Simulation summary

rVV10 gives HfSn3S4Se4 in Cm a Voigt–Reuss–Hill shear modulus of 16.94 GPa, an E_Hill of 43.63 GPa and a Poisson's ratio (Voigt–Reuss–Hill average) of 0.288.

r2SCAN predicts that Hg3SeTe2 in Imm2 has a unit-cell parameter a of 4.559 Å, a unit cell dimension b of 13.69 Å and a c of 6.430 Å.

RS-DDH predicts that a Se_{O} center (next to 4 La) in lanthanum silver oxide (La3AgO6) in P2/m (with 8.33% selenium) has a computed maximum gap around the Fermi energy of 2.001 eV and a computed energy gap between occupied and unoccupied states of 1.400 eV.

r2SCAN gives Pt4Cu5 in I4/mmm a volumetric mass density of 15.09 g/cm^3, an average nearest-neighbor distance of 2.624 Å, a unit-cell parameter a of 8.076 Å, a c of 3.706 Å and a mean separation ⟨d⟩ between platinum and its 12 closest neighbors of 2.678 Å.

r2SCAN gives AgHS in C2/m a unit-cell parameter a of 7.615 Å, a unit cell dimension b of 4.389 Å and a c of 6.125 Å.

LDA predicts that D022 VAl3(100) surface (film 5.6 angstroms in thickness) has an electronic DOS in a window of about ±0.2 eV centered on the Fermi energy of 0.698 states/eV per atom, a near-EF spin polarization of -12.81 % and a largest local magnetic moment (spin contribution) of 0.557 μB.

r2SCAN predicts that the (100) face of indium gallium tungsten oxide (InGaWO6) in P-421m (film 4.7 angstroms in thickness) has a computed energy band gap of 2.63 eV.

HSE06 predicts that Mn4AuC2As(11-20) surface in P-6m2 (film 4.4 angstroms in thickness) has a magnetic moment per atom of 1.79 Bohr magnetons per atom.

r2SCAN predicts that Fe2NiB2 in Immm has an electronic DOS in a window of about ±0.4 eV centered on the Fermi energy of 0.430 states/eV per atom, a near-EF spin polarization of -36.14 % and a largest local magnetic moment (spin contribution) of 2.294 μB.

r2SCAN+rVV10 predicts that an Ag_{Au} center in AuCu5Zn2 intermetallic in Pbam (1 in every 4 substituted) has a substitution energy E_sub of 0.54 eV.

HSE06 gives the (100) face of NiAuSn2 intermetallic in Pmmn (film 5.8 angstroms in thickness) a computed energy band gap of 0.00 eV.

SevenNet-0 (machine-learned potential) predicts that bismuth scandium aluminum oxide (Bi2ScAlO6) in R3 has a Voigt–Reuss–Hill shear modulus of 50.44 GPa, an E_Hill of 130.0 GPa, a maximum phonon frequency at Γ (simulation cell) of 670.1 cm-1, a formation energy referenced to the R3c phases of BiAlO3 and BiScO3 of 7.283 meV per atom, a Poisson's ratio (Voigt–Reuss–Hill average) of 0.288 and an isotropic aggregate VP of 4.699 km/s.

PBEsol predicts that the (11-20) face of Ca4PdAu2Ag intermetallic in R-3m (film 5.0 angstroms in thickness) has a surface energy per unit area of 0.65 J m-2.

r2SCAN+D3(BJ) predicts that a Nb_{Hf} center (site 2 of 3) in Hf3S4Te2 in P3m1 (1 in every 12 substituted) has a substitution energy E_sub of 2.61 eV.

PBEsol gives the (100) face of In3Ga2Sn2 intermetallic in C2/m (film 10.2 angstroms in thickness) an electronic DOS in a window of about ±0.2 eV centered on the Fermi energy of 0.439 states/eV per atom.

r2SCAN+SOC gives B1 LaSb an electronic DOS in a window of about ±0.4 eV centered on the Fermi energy of 0.123 states/eV per atom.